Calculated properties

ruthenium [P6_3/mmc], foreign Mo atom on the (0001) crystal face, dense-packed B step with triangular microfacets, non-reconstructed (01-19) vicinal with an A-B-A-B step sequence and 10.5 Å mean step spacing, hcp-site Mo_ad on the terrace, one every 8.1 Å of step / DFT (PBEsol) / height above the unrelaxed terrace 1.66 Å / shortest Mo-Ru distance 2.33 Å
copper [Fm-3m], atomic S adsorbate on the (111)-oriented surface, surface: vicinal (557) (no reconstruction), step: type A (close-packed, square microfacet), terrace width: 12.4 Å, coverage: 1 S per 7.6 Å of step, site: terrace-center hcp, coordination: 3 terrace Cu / DFT (PBEsol) / height above the unrelaxed terrace 1.62 Å / shortest S-Cu distance 2.19 Å